Compound, Space group, Functional, Result
rhombohedral Ni₂AgSn₄, No. 166, PET-OMat-S (machine-learned potential), arithmetic mean of the Voigt and Reuss shear moduli 31.77 GPa; Young's modulus E in the Hill approximation 83.39 GPa; C11 114.7 GPa; C12 55.79 GPa; C13 49.45 GPa; C33 128.1 GPa
tetragonal AlGaTeSe₄, No. 82, PBEsol+D3(BJ), arithmetic mean of the Voigt and Reuss shear moduli 27.78 GPa; Young's modulus E in the Hill approximation 66.33 GPa; highest zone-center phonon frequency of the computed cell 384.4 cm-1; Al₂TeSe₄–Ga₂TeSe₄ mixing energy (I4/m endmembers as reference) 1.134 meV atom⁻¹; Poisson's ratio from the Hill-averaged bulk and shear moduli 0.194; v_L (polycrystal) 3.687 km/s